Computed values

Q: What does r²SCAN+rVV10 give for a polar Pca2_1 HfO2(001) slab between the (110) faces of two tungsten electrodes shorted together (8 cation planes thick, bcc W strained to fit the film, abrupt single-domain model, polarization counted from cubic fluorite, with 1/2 O removed and 1/2 N added for each outermost cation at its top interface, polarized toward the top interface, at the interface that the polarization points toward) (remark: not checked against measurements; the film reconstructed here)?
A: The maximum height of the film's O atoms above its outermost cation plane is 1.05 Å.